Calculated properties

A Zn atom (bonded to 3 O; to 4 O without the defect; 3.84 Å from the defect) at an O vacancy holding two H (charge 0; as two H on metals; the missing O was bonded to 2 Ga and 1 Zn; nearest metals Ga at 1.7 Å, Ga at 2.9 Å, Ga at 3.1 Å, Zn at 3.6 Å and Ga at 3.7 Å) in amorphous oxide of Ga and Zn in the atomic ratio 1:1 was studied in r²SCAN (remark: such values missed their lab check; a learned potential made the glass; includes a lasting rearrangement of the glass), where its ⁶⁷Zn NMR quadrupolar coupling parameter C_Q equals 46.8 MHz and its EFG asymmetry parameter η equals 0.38.

The reaction O-H* + Si(OEt)4 + MeNH2 → O-Si(OEt)3* + EtOH + MeNH2 (first ligand exchange) on low-cristobalite SiO$_2$(101) carrying 4.9 single (Q³) SiOH groups per 100 Å² (cell area 1.63 nm²) was studied in HSE06-D3(BJ)//r2SCAN+rVV10, where its theoretical E$_{gap}$ (thin slab, incl. surface states, before reaction) equals 7.75 eV, its ε$_{HOMO}$ of the starting slab relative to the vacuum level equals -9.20 eV, its E$_{LUMO}$ − E$_{vac}$ of the slab before reaction equals -1.44 eV, its theoretical HOMO–LUMO gap of the thin slab after reaction (including surface states, any gaseous by-product removed) equals 7.06 eV, its slab HOMO energy vs. vacuum after reaction (any gas-phase product removed) equals -7.89 eV and its vacuum-referenced LUMO level of the slab after the step and desorption of any gaseous product equals -0.83 eV.

Within r2SCAN+rVV10, Si(OEt)4 adsorbed on fluorinated anatase TiO2(101), with 5.2 terminal F and 5.2 bridging F per nm² (undissociated, 0.86 molecules/nm²) (remark: the gap nearly closes, so it's sensitive to the cell and method) is found to have a d$_{min}$(H_ads···Ti_surf), nonbonded of 3.20 Å.

the reaction SiH2Cl2* → SiHCl2* + H* on Si-terminated Mo3Si(110) precovered with 17.7 Mo per nm² (1.35 nm² cell) was studied in optB88-vdW//rev-vdW-DF2 (remark: not checked against measurements; an adsorbed state may be short-lived; it may split as it lands), where its reaction energy relative to isolated adsorbed species, without coadsorbate interactions equals -2.46 eV.

Within LAK on r2SCAN geometries, hexagonal GaN (P63mc) with Cl substituting for 2.78% of the N atoms (1.2×10²¹ cm⁻³) (neutral dopants on a regular lattice, r2SCAN cell of the dopant-free crystal, SOC off) (remark: the same calculation in HSE06 missed its lab check) is found to have a theoretical doping-induced band gap change between the host-like band edges of -0.062 eV.

Within a mean-field microkinetic model on RPBE//rev-vdW-DF2 (worse than guessing on published processes), thermal ALD of TiSi2 on Si-terminated C49-TiSi2(021) (axes a < c < b) from Ti(C6H6)2, then Si3H8 (doses: 10 Pa for 2 s then 100 Pa for 10 s, with 5 s purges) (remark: this model missed its lab check; growth from the precursor alone may be false; the model has no sink for the precursor's carbon, so any that stays limits growth; no growth of TiSi2; that may be false, as this functional puts deposition too far uphill) is found to have a net growth per cycle (GPC) of Si at 400 °C of 0.00 atoms/nm² and a net growth per cycle (GPC) of Ti at 400 °C of 0.00 atoms/nm².

Within r²SCAN, an In atom (with a share of the trapped electrons; neighbours O at 2.22, 2.26, 2.28 and 2.49 Å; nearest metal Ga at 2.80 Å; 2.67 Å from the defect) at interstitial H (charge -1; as a hydroxyl; nearest metals Ga at 2.5 Å, In at 2.7 Å, In at 2.8 Å, In at 3.0 Å and In at 3.1 Å) in amorphous oxide of In and Ga in the atomic ratio 2:1 (remark: such values missed their lab check, which had only other elements; a learned potential made the glass; it may ionize in a larger cell; metals trap two of the electrons, and in HSE06 such forms are almost never as stable as charge +1; includes a lasting rearrangement of the glass) is found to have a ¹¹⁵In quadrupolar coupling constant C_Q of 376 MHz and an EFG asymmetry parameter η of 0.61.

Within rev-vdW-DF2, atomic Ru adsorbed on Ru(10-15) precovered with 11.8 O per nm² (1.35 nm² cell) (remark: this method missed its lab check on clean surfaces; the layer rearranges into a higher form than its reference, and a lower one may exist; the search may have missed a lower arrangement of the layer) is found to have an E$_f$ vs. bulk Ru of -0.08 eV and a change in adsorption energy relative to the clean surface (positive = weaker binding) of -0.50 eV.

An O atom (neighbours Zn at 1.97 Å (which has 4 O), Zn at 2.02 Å (5 O), In at 2.13 Å (6 O), In at 2.17 Å (6 O)) in amorphous In-Zn oxide (In:Zn = 2:1) (defect-free, quenched sample 5, 1 eV broadening, energy scale calibrated to ZnO's measured peak) was studied in LAK with a full core hole on r2SCAN geometries (remark: not checked against measurements; a learned potential made the glass), where its O K-edge absorption intensity at the top of peak 1 of 3 (as a cross section) equals 0.98 Mb, its maximum cross-section σ$_{max}$ of O K-edge absorption peak 2 of 3 equals 0.88 Mb and its photoabsorption cross-section σ at the 3rd of 3 O K-edge peaks equals 0.47 Mb.

The metal atom (of those within 4 Å) whose 1s level changes most at interstitial H (charge +1) in amorphous oxide of In and Ga in the atomic ratio 3:1 was studied in r2SCAN ΔSCF (remark: not checked against measurements; a learned potential made the glass; some sites include a lasting rearrangement of the glass), where its In 3d XPS BE shift variability between sites where the probed atom is In (1 SD, n = 25) equals 0.30 eV.

C substituting for La (C$_\text{La}$) in hexagonal lanthanum sesquioxide (spin-polarized, total moment 0 μB at charge state +1 and 1 μB at charge state 0) was studied in DD-r2SCAN (remark: one charge is never the lowest (negative U); the host also self-traps holes; such values missed their lab check), where its emission bandwidth at 0 K for hole capture by a center of charge 0 equals 0.47 eV.

A Br atom (bonded to Br; accepting an H bond from O) of intact adsorbed Br2 on surface-hydroxylated m-HfO$_2$($\bar{1}$11) (2.3 OH_t and 2.3 OH_br per nm²) (adsorbate coverage of 0.76 per nm²) was studied in PBEsol ΔSCF on r2SCAN+rVV10 geometries (remark: its lab check passed, but had no case like this), where its Br 3d5/2 binding energy (referenced to the vacuum level of the adsorbate-free surface, calibrated to one measured line) equals 74.48 eV.

Within r²SCAN, Ca on Ga's site next to Mn on Ga's site in wurtzite GaN (space group P63mc) (net spin 4 μB at charge -1 and 5 μB at charge -2) (remark: the pair isn't bound at some charges; such energies were too low in their lab check) is found to have a vertical absorption energy for exciting an electron from the defect at charge -2 to the conduction band of 0.78 eV and a vertical PL energy, valence band hole captured by the defect at q = -2 of 1.59 eV.

Within harmonic transition-state theory on RPBE//rev-vdW-DF2, CNC(CH3)NC(ads) → CNC(CH2)NC(ads) + H(ads) on the Ni(111) surface is found to have a log10 k$_{fwd}$ (s⁻¹) at 200 °C of -7.8, a log10 k$_{fwd}$ (s⁻¹) at 300 °C of -4.3, a log10 k$_{fwd}$ (s⁻¹) at 400 °C of -1.7 and a log10 k$_b$ (s⁻¹ per site, unit coverages) at 300 °C of 1.6.

Within HSE06, a H interstitial (H$_\text{i}$) in h-boron nitride (space group P6$_3$/mmc, hexagonal) (spin-polarized, total moment 1 μB at charge state 0 and 0 μB at charge state -1) (remark: one charge is never the lowest (negative U); from an extrapolated curve; such barriers missed their lab check, and real ones can be far lower) is found to have a classical barrier for electron capture at charge state 0 (configuration-coordinate diagram) of 0.76 eV.

Al(CH$_3$)$_2$Cl/Rh(100) was studied in r2SCAN+rVV10//rev-vdW-DF2 (remark: the same calculation in rev-vdW-DF2 missed its lab check on binding energies; some starts fell apart, so it may be short-lived), where its harmonic ΔG$_{ads}$ at 200 °C, 10 Pa equals -1.34 eV, its harmonic ΔG$_{ads}$ at 300 °C, 10 Pa equals -1.06 eV and its harmonic ΔG$_{ads}$ at 400 °C, 10 Pa equals -0.78 eV.

a near-interface Si vacancy in SiO$_2$/Si(111) (Si side of interface 2, 0.7 Å in, 1×O + 3×Si bonding) was studied in r²SCAN (remark: one site in one model; one charge is only metastable; not converged with the cell's size; the same calculation in HSE06 missed its lab check), where its (+1/0) charge transition level above the Si VBM equals -1.13 eV.

Within PBE0-D3(BJ)/SMD//B3LYP-D4, the Ge-Ge bond oxidation by aqueous H$_2$O$_2$ in wet etching of germanium (modeled as a GeH$_2$(GeH$_3$)-GeH$_3$ cluster) (extra explicit H2O: 2, etchant: 1 mol/L, mechanism: one-step oxidation) (remark: this method missed its lab check; the change with temperature is unreliable; another saddle is lower in this method; ωB97M-V's barriers for Ge and SiGe are far above those from measured etch rates) is found to have a decadic logarithm of the Eyring–Polanyi rate per bond in s⁻¹ at 80 °C with etchant at 1 mol dm⁻³ of -12.1.

Within HSE06, interstitial H near the Al$_2$SiO$_5$/GaN(0001) interface (2.3 Å into amorphous Al$_2$SiO$_5$ from interface 2, N face (000$\bar{1}$) of GaN against Al$_2$SiO$_5$, bonded to 2 O at charge +1 and to 1 Al at charge -1) (remark: one site in one model; one charge is only metastable; the H stays a proton, with its electrons on the stack's own atoms; this method missed its lab check) is found to have an energy of the +1/0 transition level relative to the valence-band edge of GaN of 4.29 eV, a (+1/0) charge transition level below the CBM of GaN of -1.08 eV, a defect level (+1/0) above E$_V$ of a-Al$_2$SiO$_5$ of 5.20 eV and a trap level (+1/0) below E$_C$ of a-Al$_2$SiO$_5$ of 0.51 eV.

α-Ga$_2$O$_3$ (R-3c) doped with Cl on 2.08% of the O sites (1.3×10²¹ cm⁻³) (neutral dopants on a regular lattice, r2SCAN cell of the dopant-free crystal, SOC off) was studied in LAK on r2SCAN geometries (remark: not checked against measurements), where its zone-folding-corrected Fermi velocity ratio v$_F$(doped)/v$_F$(undoped band) equals 0.99, its unfolded spectral weight at the Fermi wave vector k$_F$ equals 98 %, its Cl character of the band at the Fermi surface equals 1.0 % and its projected weight of the undoped band on the atom to be replaced, at the Fermi surface equals 1.0 %.

Within binary-encounter-Bethe (BEB) theory on Hartree-Fock orbitals with an ωB97M-V threshold, gaseous SbCl5 (name: antimony pentachloride) (remark: this method missed its lab check) is found to have a maximum total ionisation cross section by electron impact of 18.1 Å².

Within PBEsol, perovskite BaTiO$_3$ with 1 Ba replaced by Ca and 1 Ti by Zr in a supercell of 8 formula units (single SQS, relaxed to zero stress) (remark: not checked against measurements) is found to have an E$_{form}$ from 0.875 perovskite-type BaTiO$_3$ and 0.125 perovskite-type CaZrO$_3$ of 54.2 meV per formula unit.

An O atom (bonded to 2 Ga and 2 Zn at 1.87 to 2.23 Å) in amorphous oxide of Ga and Zn in the atomic ratio 2:1 (undefected host, quenched structure no. 7) was studied in r2SCAN with semicore states (remark: such values missed their lab check; a learned potential made the glass), where its electric quadrupole coupling constant C_Q of the O-17 nucleus equals -3.75 MHz.

Within ωB97X-D3(BJ), the ligand-exchange pathway from HfI$_4$ + Al(C$_2$H$_5$)$_3$ to Hf(C$_2$H$_5$)I$_3$ + Al(C$_2$H$_5$)$_2$I in the gas phase is found to have an internuclear separation of the reacting Hf–I bond in the first reactant of 2.64 Å, a Mayer bond order in reactant 1 of the Hf–I bond involved in the reaction of 1.26, a q$_{Hirshfeld}$(Hf) in the first reactant of 0.39 e, an Al–C bond length (reacting bond, second reactant) of 1.96 Å, a Mayer bond order of the reacting Al-C bond in the second reactant of 1.03 and a Hirshfeld charge on Al in the second reactant of 0.57 e.

An O atom (bonded to C, and to Si of the surface; accepting an H bond from O) of intact adsorbed butanal on amorphous Si$_2$N$_2$O (NH$_2$: 1.7 nm⁻², OH: 3.4 nm⁻², NH: 3.4 nm⁻²) (adsorbate coverage of 0.85 per nm²) was studied in r2SCAN ΔSCF on r2SCAN+rVV10 geometries (remark: not checked against measurements; one small patch, and a learned potential made the glass; the surface is metastable, as it has a lower form), where its core-level O 1s binding-energy shift (relative to O bonded to C in gaseous butanal) equals -1.27 eV, its initial-state part of the O 1s shift (relative to O bonded to C in gaseous butanal) equals 0.26 eV and its final-state (screening) part of the O 1s shift (relative to O bonded to C in gaseous butanal) equals -1.53 eV.

Within CCSD(T)//ωB97X-D3(BJ), the gas-phase electron-impact dissociative ionization e + Pt(CO)$_3$(NH$_3$) → Pt(CO)$_2$(NH$_3$)⁺ + CO + 2e (remark: not checked against measurements) is found to have a thermodynamic threshold energy at 0 K of 8.02 eV.

The reaction HBr(g) → HBr(surface, split or whole) on SrO-terminated tetragonal SrTiO$_3$ (001), originally clean, after adsorbing 9.9 HBr per square nanometre (1.21 nm² supercell) was studied in rev-vdW-DF2//r2SCAN+rVV10 (remark: not checked against measurements; a lower structure may exist; a rebuilt layer, which a real surface needn't reach), where its mean ΔE$_{rxn}$ from zero up to this coverage equals -1.66 eV and its mean reaction energy between 7.4 nm⁻² and this coverage equals -1.17 eV.

MeOH adsorbed on Pt(111), with a quarter layer of O in fcc hollows (2×2) (undissociated, 0.94 molecules/nm²) was studied in vdW-DF2 (remark: not checked against measurements), where its energy of adsorption, negative when adsorption is favorable equals -0.52 eV.

Y substituting for Ca (Y$_\text{Ca}$) in cubic calcium difluoride (spin-polarized, total moment 0 μB at charge state +1 and 1 μB at charge state 0) was studied in HSE06 (remark: one charge is never the lowest (negative U); from an extrapolated curve; such barriers missed their lab check, and real ones can be far lower), where its classical barrier for electron capture at charge state +1 (configuration-coordinate diagram) equals 0.17 eV and its Marcus-theory energy barrier to electron capture, initial charge +1 equals 0.18 eV.

Ni(cyclo[C(CHCH3)CHCHCHCH])(EtCp) adsorbed on Ni/Si-terminated NiSi(111) precovered with 1.3 (EtCp) per nm² (supercell area of 1.54 nm²) was studied in rev-vdW-DF2 (remark: this method missed its lab check on clean surfaces; an adsorbed state may be short-lived), where its change in adsorption energy relative to the clean surface (positive = weaker binding) equals 0.73 eV.

Within r2SCAN+rVV10, the reaction Ga-O + NH3 → Ga-NH2 + H-O of one molecule with one Ga-O bond in Ga$_2$O$_3$ in the amorphous state (at the top of the barrier, for one 1.78 Å bond picked for a low TS, first shell of attacked Ga: 4 O, of leaving O: 2 Ga, angle at that O: 140°) (remark: a learned potential made the glass; other bonds change too; the attacked bond doesn't fully break) is found to have a magnitude of the imaginary frequency with all other glass atoms fixed of 779 cm-1, a r(Ga_attacked–O_leaving) of 1.89 Å, an internuclear distance r between the attacked gallium and the nitrogen of the attacking molecule of 2.24 Å, a r(N_mol···H_transferred) of 1.22 Å and an O···H distance (leaving atom to transferred atom) of 1.26 Å.

The vacancy–Mg complex (V$_\text{In}$–Mg$_\text{In}$) in bixbyite diindium trioxide (space group Ia$\bar{3}$, cubic) (on In bonded to 6 O at 2.18 Å on average and In bonded to 6 O at 2.19 Å on average, magnetization 2 μB per cell at charge 0 and 1 μB per cell at charge -1) was studied in r²SCAN (remark: the carrier moves to other atoms on the way, and a lower barrier may exist; the host also self-traps holes; from an extrapolated curve; such barriers missed their lab check, and real ones can be far lower), where its classical barrier to hole trapping by the defect in charge state -1, from configuration-coordinate curves equals 0.03 eV.